Si(100)-(2×1), with one H on each dimer atom, etch step (*Si)2(*SiH)SiCl + Cl2(g) → (*Si)2SiCl2 + *SiHCl (Cl2 breaking the Si-Si dimer bond), 1.18 nm² cell; transition-state theory on rev-vdW-DF2//r2SCAN+rVV10 (remark: r2SCAN+rVV10 missed its lab check on barriers; a lower path may exist); log10 of the rate of passing over the activation barrier in s⁻¹ per available site, gas reactant at 1 Torr, 25 °C: 1.6; log10 of the rate of passing over the activation barrier in s⁻¹ per available site, gas reactant at 1 Torr, 250 °C: 2.1; log10 of the rate of passing over the activation barrier in s⁻¹ per available site, gas reactant at 1 Torr, 600 °C: 2.5; log10 of the surface reaction rate constant in s⁻¹ at 25 °C, from the adsorbed state: 7.1; log10 of the surface reaction rate constant in s⁻¹ at 250 °C, from the adsorbed state: 9.3; log10 of the surface reaction rate constant in s⁻¹ at 600 °C, from the adsorbed state: 10.5
α-cristobalite SiO2(101) with 4.9 single silanols per nm², etch step (*O)2GeF2 + H2O(g) → (*O)GeF2(OH) + *OH (H2O breaking the Ge-O back bond; once the site has reacted with 1 HF; Ge in place of the reacting Si atom), 1.63 nm² cell; transition-state theory on HSE06-D3(BJ)//r2SCAN+rVV10 with a CCSD(T) cluster correction (remark: r2SCAN+rVV10 missed its lab check on barriers); log₁₀[r(1 Torr, 25 °C)/s⁻¹] for reaction from the gas phase (r per free site): -5.5; log₁₀[r(1 Torr, 250 °C)/s⁻¹] for reaction from the gas phase (r per free site): -2.7; log₁₀[r(1 Torr, 600 °C)/s⁻¹] for reaction from the gas phase (r per free site): -1.1; log10 k (k in s⁻¹, reaction from the adsorbed state, 25 °C): 1.5; log10 k (k in s⁻¹, reaction from the adsorbed state, 250 °C): 6.3
H/Si(001)-(2×1), H-covered everywhere but the reaction site, reaction Si2H6(g) → SiH3* + SiH3* (dissociative adsorption; SiH3 goes to the Si atom and SiH3 to the Ge atom) at the two atoms of one dimer (bare Si and bare Ge), 2.36 nm² cell; transition-state theory on rev-vdW-DF2//r2SCAN+rVV10 (remark: r2SCAN+rVV10 missed its lab check on barriers); log10 of the gas-surface reaction rate in s⁻¹ per free site at a reactant gas pressure of 1 Torr and 400 °C: -0.6; log10 of the gas-surface reaction rate in s⁻¹ per free site at a reactant gas pressure of 1 Torr and 600 °C: -0.1; log10 of the gas-surface reaction rate in s⁻¹ per free site at a reactant gas pressure of 1 Torr and 800 °C: 0.3; log10 of the gas-surface reaction rate in s⁻¹ per free site at a reactant gas pressure of 1 Torr and 1000 °C: 0.6; log10 of the surface reaction rate constant in s⁻¹, starting from the adsorbed state, at 400 °C: 6.6; log10 of the surface reaction rate constant in s⁻¹, starting from the adsorbed state, at 600 °C: 7.9
bare anatase TiO2(101), ligand transfer O* + SOCl2 → O-SOCl* + Cl*, which hands Cl to a top Ti atom (originally bonded to 5 O), 1.55 nm² cell; transition-state theory on RPBE//r2SCAN+rVV10 (remark: not checked against measurements); log10 of the rate of passing over the activation barrier in s⁻¹ per available site, gas reactant at 1 Torr, 150 °C: -11.9; log10 of the rate of passing over the activation barrier in s⁻¹ per available site, gas reactant at 1 Torr, 250 °C: -9.6; log10 of the rate of passing over the activation barrier in s⁻¹ per available site, gas reactant at 1 Torr, 350 °C: -7.9
clean (111) surface of copper, etch step HF(g) → F (on 3 Cu) + H (on 3 Cu) (HF breaking its H-F bond), 0.88 nm² cell; transition-state theory on RPBE//r2SCAN+rVV10 (remark: not checked against measurements); log10 of the rate of passing over the activation barrier in s⁻¹ per available site, gas reactant at 1 Torr, 25 °C: -13.1; log10 of the rate of passing over the activation barrier in s⁻¹ per available site, gas reactant at 1 Torr, 250 °C: -5.8; log10 of the rate of passing over the activation barrier in s⁻¹ per available site, gas reactant at 1 Torr, 600 °C: -1.8
otherwise H-saturated Ge(110), reaction Ge2H6(g) → GeH3* + GeH3* (dissociative adsorption) at two bonded surface atoms (bare Ge and bare Ge), 1.36 nm² cell; transition-state theory on rev-vdW-DF2//r2SCAN+rVV10 (remark: r2SCAN+rVV10 missed its lab check on barriers); log10 of the gas-surface reaction rate in s⁻¹ per free site at a reactant gas pressure of 1 Torr and 300 °C: -2.6; log10 of the gas-surface reaction rate in s⁻¹ per free site at a reactant gas pressure of 1 Torr and 400 °C: -2.0; log10 of the gas-surface reaction rate in s⁻¹ per free site at a reactant gas pressure of 1 Torr and 500 °C: -1.5; log10 of the surface reaction rate constant in s⁻¹, starting from the adsorbed state, at 300 °C: 5.5; log10 of the surface reaction rate constant in s⁻¹, starting from the adsorbed state, at 400 °C: 6.5; log10 of the surface reaction rate constant in s⁻¹, starting from the adsorbed state, at 500 °C: 7.2
4H-polytype SiC(11-20) covered by H, reaction CH3(g) + H* → CH4(g) (abstraction by a radical) at a surface Si atom, 1.07 nm² cell; transition-state theory on rev-vdW-DF2//r2SCAN+rVV10 (remark: r2SCAN+rVV10 missed its lab check on barriers); log10 of the gas-surface reaction rate in s⁻¹ per free site at a reactant gas pressure of 1 Torr and 1100 °C: 4.2; log10 of the gas-surface reaction rate in s⁻¹ per free site at a reactant gas pressure of 1 Torr and 1350 °C: 4.3; log10 of the gas-surface reaction rate in s⁻¹ per free site at a reactant gas pressure of 1 Torr and 1600 °C: 4.4
clean (111) surface of iridium, etch step HCl(g) → Cl (on 1 Ir) + H (on 1 Ir) (HCl breaking its H-Cl bond), 1.02 nm² cell; transition-state theory on RPBE//r2SCAN+rVV10 (remark: not checked against measurements); log10 of the rate of passing over the activation barrier in s⁻¹ per available site, gas reactant at 1 Torr, 600 °C: 1.5